First-principles data

1. tetragonal AlReGe (P4/nmm, no. 129), at the lattice parameters of ReAlSi: DFT (LDA) (remark: doubtful: the gap is so narrow that the bands may be crossed or inverted) calculated E_g (direct) 0.900 eV